Calculated properties

Calculations on a near-interface N DB (backed by 2 Si) in the SiO₂/Si₃N₄ stack (6.0 Å into the amorphous Si3N4 from interface 2, Fermi level at the VBM of amorphous Si3N4, against H2 molecules) with DFT-HSE06 (remark: one site in one model; not checked against measurements) yield a formation energy from the H-passivated site (charge +1) of 2.50 eV, a formation energy from the H-passivated site (charge 0) of 2.67 eV and a formation energy from the H-passivated site (charge -1) of 4.03 eV.
Calculations on CNH₂ adsorbed on the N/Ti-terminated TiN(100) surface with rev-vdW-DF2 yield a shortest bond from adsorbate C to surface N of 1.35 Å, a shortest bond from adsorbate C to surface Ti of 2.10 Å, a shortest bond from adsorbate N to surface Ti of 2.27 Å, a C-N bond length within the adsorbate of 1.44 Å and a longest N-H bond length within the adsorbate of 1.03 Å.
Calculations on gaseous TeH(SiH3) (name: hydrido(silyl)tellurium) with PBE0-D3(BJ)//ωB97X-D3(BJ) (remark: not checked against measurements) yield a vertical ionization energy of 8.66 eV, an adiabatic ionization energy of 8.48 eV, an adiabatic electron affinity of 0.18 eV and an anion vertical detachment energy of 1.41 eV.
With DFT (LDA), we obtain for w-Al₀.₇₅Sc₀.₂₅N with 6.25% O on the anion sublattice and 2.08% compensating vacancies on the cation sublattice ((0001) film, biaxial strain ε = +3%, one quasi-random cation arrangement in an Al₃₅Sc₁₂N₄₅O₃ cell) (remark: not checked against measurements) a static permittivity perpendicular to c (at fixed strain) of 9.67 and a static permittivity along c (at fixed strain) of 14.18.
Calculations on a substitutional cobalt impurity at the aluminum site in AlTa₂C (P6₃/mmc, #194) with RPBE on r2SCAN geometries (remark: not checked against measurements) yield a solution energy (against bulk Co and bulk Al) of 1.07 eV.
Calculations on one Cl atom captured by the Ru monovacancy in RuAl (ruthenium monoaluminide) (Pm3̄m, #221) with DFT-r2SCAN (remark: not checked against measurements) yield a log10 of the vacancies per host atom needed to trap half of the Cl (100 °C) of -49.8, a log10 of the vacancies per host atom needed to trap half of the Cl (400 °C) of -28.5 and a log10 of the vacancies per host atom needed to trap half of the Cl (800 °C) of -18.6.
With PBE0-D3(BJ)/SMD//B3LYP-D4, we obtain for the aqueous cleavage of the Si-C bond of Si(OH)3-C2H5 (a cluster model of a low-k film, as made or after a plasma) by F⁻ (associative attack at 1 molar etchant, with 3 more water molecules included explicitly) (remark: this method missed its lab check; the change with temperature is unreliable) a log10 of the Eyring rate per bond in s⁻¹ (80 °C, 1 mol/L of etchant) of -13.7.
With HSE06 on r2SCAN geometries, we obtain for an O atom (bonded to 1 In, 1 Ga and 1 Zn; 3.79 Å from the defect) at interstitial H (charge +1; as a hydroxyl; nearest metals In at 2.5 Å, Zn at 2.5 Å, Zn at 2.7 Å, Zn at 2.7 Å and In at 2.7 Å) in amorphous InGaZnO₄ generated with a cooling rate of 270 K/ps (remark: such values missed their lab check; a learned potential made the glass) a quadrupole coupling C_Q of ¹⁷O of 5.96 MHz.
Calculations on a free-standing (011) film of 8 cation layers cut from polar orthorhombic (Pca21) HfO2 (polar axis c, with 3 NH3 taken up on each face per 37 Å² cell) with r2SCAN+rVV10 (remark: not checked against measurements) yield a spacing between cation layers 1 and 2 (counted from the polarization's positive face) of 1.509 Å, a spacing between cation layers 2 and 3 (counted from the polarization's positive face) of 1.927 Å, a spacing between cation layers 3 and 4 (counted from the polarization's positive face) of 1.743 Å, a spacing between cation layers 4 and 5 (counted from the polarization's positive face) of 1.838 Å, a spacing between cation layers 5 and 6 (counted from the polarization's positive face) of 1.747 Å and a spacing between cation layers 6 and 7 (counted from the polarization's positive face) of 1.829 Å.
With DFT-r2SCAN, we obtain for an O atom (neighbours Zn at 1.99 Å (which has 4 O), Zn at 2.00 Å (4 O), In at 2.10 Å (4 O), In at 2.21 Å (4 O); 2.78 Å from the defect) at an O vacancy (charge +1; the missing O was bonded to 2 In and 1 Zn; nearest metals In at 2.0 Å, Zn at 2.1 Å, In at 2.2 Å, Ga at 3.5 Å and In at 3.5 Å) in amorphous InGaZnO_x (In/Ga/Zn molar ratio 4/2/3) (remark: a learned potential made the glass; it may ionize in a larger cell; this form is never the stable one in HSE06) a net s spin on the atom (in its PAW sphere) of 0.015 electrons and a net p spin on the atom (in its PAW sphere) of 0.082 electrons.
With LAK on r2SCAN geometries, we obtain for a Ga atom (bonded to 4 O at 1.80 to 1.88 Å) (the lower in coupling of 2 such) in amorphous In-Ga mixed oxide with a molar In-to-Ga ratio of 1:5 (defect-free, melt-quenched sample 1) (remark: such values missed their lab check; a learned potential made the glass) a quadrupole coupling C_Q of ⁷¹Ga of -16.5 MHz.
With HSE06 on r2SCAN geometries, we obtain for a single interstitial Ru atom in a-Si₃N₄ (net charge 0, mean of the cells) (remark: not checked against measurements; a learned potential made the glass; the guest binds to a flaw of the glass in some cells) a barrier to migrate 10 Å from its lowest site of 3.87 eV.